Computed values

At the MVS level, the (001) face of WRu$_2$ [I4$_1$/amd] (17.6 Å film) shows a workfunction of 4.92 eV.
At the r2SCAN+SOC level, the (110) face of WIr [P4/mmm] (9.7 Å film) shows a workfunction of 4.82 eV.
According to optB88-vdW, a 2D form of monoclinic HfTaS3Se [Pm] (2 layers) (remark: doubtful) has a workfunction of 5.38 eV.
At the r2SCAN meta-GGA level, the (110) face of B2 ScAg [Pm$\bar{3}$m] (14.4 Å film) shows a workfunction of 3.68 eV.
At the DFT-LDA level, a 2D form of Ti$_2$ZrMoTe$_8$ [P2/m] (1 layer) (remark: not the ground state; doubtful) shows a workfunction of 5.02 eV.
According to HSE06 hybrid DFT, the (11$\bar{2}$0) face of Mo$_2$CSi [P$\bar{6}$m2] (8.9 Å film) has a workfunction of 4.24 eV.
At the r2SCAN meta-GGA level, the (110) face of MgScGa [F$\bar{4}$3m] (6.8 Å film) shows a workfunction of 3.91 eV.
According to r2SCAN meta-GGA, the (100) face of CaCuPtGe$_2$ [I$\bar{4}$m2] (8.4 Å film) has a workfunction of 4.01 eV.
At the vdW-DF3-opt2 level, the (11$\bar{2}$0) face of Sr$_2$PdZn [R3m] (8.8 Å film) shows a workfunction of 3.11 eV.
At the rVV10 level, the (0001) face of CoAl$_3$ [P6$_3$/mmc] (11.2 Å film) shows a workfunction of 3.84 eV.
According to HSE06 hybrid DFT, the (100) surface of CrCu8 [I4/mmm] (7.6 Å film) has a workfunction of 4.31 eV.
According to DFT (PBEsol), the (110) face of Mo$_2$RhNi [Pmmm] (6.6 Å film) has a workfunction of 5.06 eV.
According to AM05, the (100) face of ZrRhPdAl [I$\bar{4}$m2] (8.3 Å film) has a workfunction of 3.51 eV.
At the SOGGA level, the (100) face of Pd$_3$Sn [I4/mmm] (8.1 Å film) shows a workfunction of 4.63 eV.
According to DFT (PBEsol), a (110) thin film of SrTl (about 8 Å thick, with Mg for the outermost Sr) has a workfunction of 3.73 eV.
According to r2SCAN+rVV10, the (100) face of WRuO$_4$ [Cmmm] (10.2 Å film) has a workfunction of 5.79 eV.